DFT results

| compound | space group | theory | heat of formation [eV atom⁻¹] |
|---|---|---|---|
| Mg3ZnGe8O20 | Pm | DFT-PBEsol | -1.9 |